rhombohedral Y₂(CN₂)₃ in #167 / r²SCAN+rVV10 / magnetic moment per atom: 0.00 Bohr magnetons per atom
tetragonal NaAgIn₂Se₄ in #82 / r²SCAN / magnetic moment per atom: 0.00 Bohr magnetons per atom
Ti2NbSi2 in P4/mbm / r²SCAN+rVV10 / magnetic moment per atom: 0.00 Bohr magnetons per atom
tetragonal TaMn₂Pt₉ in #123 / r²SCAN / magnetic moment per atom: 0.82 Bohr magnetons per atom
Ca16Sn15SbO48 in P-1 / r²SCANh / magnetic moment per atom: 0.00 Bohr magnetons per atom
Fe6GaAl in Cmmm / r²SCAN / magnetic moment per atom: 1.81 Bohr magnetons per atom
Sr2Ag5Sn3 in Ibam / r²SCAN / magnetic moment per atom: 0.00 Bohr magnetons per atom
zinc-blende GaN in #216 / HSE / magnetic moment per atom: 0.00 Bohr magnetons per atom
Sc10Se19 in P42/n / r²SCAN+rVV10 / magnetic moment per atom: 0.00 Bohr magnetons per atom
hexagonal AlHf₄N₃ in #194 / r²SCAN+rVV10 / magnetic moment per atom: 0.00 Bohr magnetons per atom
K2NaInAs2 in Ibam / r²SCAN+rVV10 / magnetic moment per atom: 0.00 Bohr magnetons per atom
orthorhombic CaBi₂Nb₂O₉ / r²SCAN / magnetic moment per atom: 0.00 Bohr magnetons per atom